Computed values

Compound & Space group & Functional & Remark & Bulk over shear modulus & Longitudinal sound speed [km/s] & Transverse sound speed [km/s] & Mean sound speed [km/s] & Debye temperature [K] & Minimum lattice thermal conductivity [W/(m K)] \\
\hline
Y4Rh3Zn & P4/mmm & r2SCAN meta-GGA & metallic, and in good metals electrons carry most of the heat & 3.04 & 4.42 & 2.12 & 2.38 & 259 & 0.64 \\
MgAgAuGa & #216 & r2SCAN meta-GGA & metallic, and in good metals electrons carry most of the heat & 4.42 & 3.55 & 1.48 & 1.68 & 195 & 0.55 \\
Ba$_{2}$YAg$_{5}$S$_{6}$ & #12 & r2SCAN meta-GGA & - & 2.48 & 4.00 & 2.05 & 2.29 & 239 & 0.55 \\
Sc$_{3}$Se & #62 & r2SCAN meta-GGA & metallic, and in good metals electrons carry most of the heat & 1.52 & 5.59 & 3.31 & 3.66 & 390 & 0.87 \\
MnCu$_{5}$Ge$_{2}$ & #123 & r2SCAN meta-GGA & metallic, and in good metals electrons carry most of the heat & 2.97 & 4.67 & 2.25 & 2.53 & 322 & 0.93 \\
BaCu$_{2}$Ge & #194 & r2SCAN meta-GGA & metallic, and in good metals electrons carry most of the heat & 2.43 & 3.81 & 1.96 & 2.20 & 233 & 0.55 \\
chromium sesquisulfide & #167 & r2SCAN meta-GGA & - & 1.68 & 7.01 & 4.04 & 4.49 & 519 & 1.3 \\
ScTi$_{2}$Zn$_{3}$ & #123 & r2SCAN meta-GGA & metallic, and in good metals electrons carry most of the heat & 1.94 & 5.54 & 3.06 & 3.41 & 400 & 1.0 \\
Mg$_{2}$NiIr & #225 & r2SCAN meta-GGA & metallic, and in good metals electrons carry most of the heat & 2.01 & 4.94 & 2.70 & 3.01 & 370 & 0.98 \\
V$_{8}$Ru & #139 & r2SCAN meta-GGA & metallic, and in good metals electrons carry most of the heat & 4.71 & 6.19 & 2.52 & 2.85 & 359 & 1.1 \\
Y4BiAs2Te & P2/m & r²SCAN+rVV10 & metallic, and in good metals electrons carry most of the heat & 1.54 & 4.62 & 2.73 & 3.02 & 300 & 0.62 \\
TaPd3Zn2 & P4/mmm & r2SCAN meta-GGA & metallic, and in good metals electrons carry most of the heat & 2.59 & 4.77 & 2.41 & 2.70 & 329 & 0.89 \\